Simulation summary

| Crystal | Space group | Method | Remark | Softest optical mode frequency at q = 0 (negative if unstable) [cm^-1] |
|---|---|---|---|---|
| rhombohedral Sc2Rh4ZnSn intermetallic | R-3m | PET-OMat-S (machine-learned potential) | - | 107.4 |
| rhombohedral ScRu2CoGa4 intermetallic | R-3m | PET-OMat-S (machine-learned potential) | - | 87.64 |
| trigonal rhodium zinc antimonide (Rh3Zn2Sb) | P-3m1 | GGA-PBEsol | - | 110.3 |
| hexagonal ordered SrZnGe0.5Sn0.5 | P-6m2 | GGA-PBEsol | - | 53.76 |
| orthorhombic molybdenum cobalt germanide (MoCoGe) | Pnma | GGA-PBEsol | - | 84.97 |
| tetragonal tantalum iridium aluminum antimonide (Ta2Ir2AlSb) | I-42d | PET-MAD-S 1.6 (machine-learned potential) | - | 100.5 |
| La4Bi2AsN2 | C2/m | GGA-PBEsol | - | 33.93 |
| cubic copper gallium germanide (CuGaGe) | F-43m | GGA-PBEsol | - | 147.3 |
| rhombohedral SrPdNiZn intermetallic | R3m | MACE-MPA-0 (machine-learned potential) | - | 61.94 |
| Ca2Cu3Ga | P63/mmc | GGA-PBEsol | - | 86.38 |
| NaTl2AlF6 | Fm-3m | PET-MAD-S 1.6 (machine-learned potential) | - | 58.51 |
| monoclinic AsPSr2Zn | P21/m | GGA-PBEsol | - | 52.29 |
| hexagonal titanium vanadium molybdenum nitride (TiVMo2N4) | P-6m2 | GGA-PBEsol | - | 139.2 |
| CdHg2ZnS4 | P3m1 | GGA-PBEsol | - | 22.20 |
| CuHg2BS4 | I-4 | GGA-PBEsol | - | 34.92 |
| tetragonal RuIr2Co intermetallic | P4/mmm | MACE-MPA-0 (machine-learned potential) | - | 104.6 |
| monoclinic Sr2AuCu intermetallic | P21/m | GGA-PBEsol | - | 47.63 |
| rhombohedral SbSe3Si | R-3 | rVV10 | - | 35.87 |
| La3FeC3 | Cmcm | PET-OMat-S (machine-learned potential) | - | 78.79 |
| trigonal hafnium tantalum niobium nitride (HfTa2NbN4) | P3m1 | GGA-PBEsol | - | 85.78 |
| monoclinic cesium thallium antimonide (Cs2TlSb) | P21/m | PET-MAD-S 1.6 (machine-learned potential) | - | 20.99 |
| tetragonal FeIr4Zn intermetallic | P4/mmm | MACE-MPA-0 (machine-learned potential) | not the ground state | 51.24 |
| MoCo3Al2 | P4/mmm | PET-OMat-S (machine-learned potential) | - | 140.5 |
| monoclinic BaIrCu intermetallic | C2/m | GGA-PBEsol | - | 62.20 |